compound & space group & case & experimental value & method & remark & result \\
\hline
orthorhombic iron disilicide & Cmce & - & smallest direct gap = 0.85 eV (beta, optical) & DFT-LDA & - & computed E$_g$^dir 0.763 eV \\
monoclinic Au$_2$HgSiS$_3$Te & Cm & - & - & DFT (PBEsol) & doubtful: the gap is so narrow that the bands may be crossed or inverted & computed E$_g$^dir 0.435 eV \\
LaLu2TaO7 & Cmcm & -0.75% biaxial strain in the (001) plane & - & r²SCAN0 & - & computed E$_g$^dir 6.456 eV; median optical transition energy E$_{med}$ 11.93 eV \\
cubic CsAsCl$_6$ & F$\bar{4}$3m & same cell size and shape as CsVCl$_6$ & - & hybrid DFT (HSE06) & - & computed E$_g$^dir 2.509 eV; Hill-averaged shear modulus G$_H$ 1.75 GPa; E$_{Hill}$ 4.73 GPa; second-order elastic constant C$_{11}$ 6.63 GPa; second-order elastic constant C$_{12}$ 4.72 GPa; second-order elastic constant C$_{44}$ 2.62 GPa \\
2H-YCuO$_2$ & - & -4.5% biaxial strain in (0001), no Poisson relaxation & - & evGW0@r²SCAN & - & computed E$_g$^dir 4.366 eV; median optical transition energy E$_{med}$ 9.003 eV \\
rhombohedral In$_3$GaSe$_4$ & R3m & +2% biaxial strain in (0001), no Poisson relaxation & - & HSE06+D3 & - & computed E$_g$^dir 0.897 eV; strain-induced change in total energy 5.890 meV/atom; mean in-plane normal stress in the tension-positive convention 1.675 GPa \\
orthorhombic SrTaNO$_2$ & Ima2 & -1.5% biaxial strain parallel to (001) & unstrained SrTaNO2 (perovskite, I4/mcm): optical gap = 2.1 eV (powder, from absorption onset wavelength, diffuse reflectance) & GW (G0W0@PBEsol) & - & computed E$_g$^dir 1.832 eV \\
triclinic C$_8$H$_{26}$In$_2$N$_4$ & P$\bar{1}$ & - & - & r²SCAN+D3(BJ) & - & computed E$_g$^dir 3.085 eV \\